O4 Sn3 Zn1 (P-1) by LDA+U => atomic volume 16 Å³/atom
Ag3 Rh1 (Pm-3m) by PBEsol => electronic density of states near the Fermi level (within about 0.4 eV) 0.782 states/eV per atom, unscreened plasma energy averaged over polarisation directions 5.255 eV, orientation-averaged ρλ product 9.034 10⁻¹⁶ Ω m², ΔE_mix vs. Fm-3m Rh and Fm-3m Ag 231.3 meV/atom
rutile vanadium dioxide by PBEsol+U => electronic density of states near the Fermi level (within about 0.2 eV) 0.502 states/eV per atom, spin polarisation near the Fermi level 100 %, largest on-site spin moment 1.156 μB
Re1 S6 W2 (Cm) by PBE+D3(BJ) => density 8.035 g/cm³, mean NN distance 2.401 angstrom, a 16.24 angstrom, b lattice parameter 3.143 angstrom, c lattice constant 6.302 angstrom, lattice angle β of the conventional cell 106.5 °
iron monoaluminide(110) surface (Pm-3m), 8.0-Å-thick slab by LDA (remark: doubtful: it includes the strain energy of another functional's geometry) => surface energy σ 2.5 J/m²
WGeSi, (110) film, about 9 Å thick, with Ta for the outermost Ge by PBEsol (remark: doubtful: the k-mesh, or the interpolation on it, may be too coarse) => electronic density of states near the Fermi level (within about 0.2 eV) 0.619 states/eV per atom
C3 Ge1 Si2 (P3m1), neutral C vacancy defect (Vac_C) (next to 1 Ge and 3 Si), 24 atoms per supercell by r2SCAN+D3(BJ) => theoretical E_gap (HOMO-LUMO) 0.263 eV
Al12 Mo2 Nb1 Ta1 (Pmmm) by MACE-MPA-0 (machine-learned potential) => compression modulus 159 GPa
lanthanum hexaboride (Pm-3m), Hf at the La position (Hf_La), 1 of 4 replaced by AM05 => electronic density of states near the Fermi level (within about 0.4 eV) 0.143 states/eV per atom
Ga1 In1 Se3 (R3m) by PBE+D3(BJ) => harmonic mean of the directional hole effective masses 0.687 m_0, Hill shear modulus 17.61 GPa, E_Hill 45.39 GPa, elastic stiffness constant C11 87.53 GPa, elastic stiffness constant C12 30.72 GPa
C2 Ga1 V1 (Cm), neutral C vacancy defect (Va_C) (site 5 of 10), 40 atoms per supercell by PBEsol => average outward breathing displacement of the defect's nearest neighbours -0.045 angstrom, maximum host-atom displacement 0.084 angstrom
InGaSb2 (P3m1), (11-20) surface, 4.5 Å film by PBE => EA 3.6 eV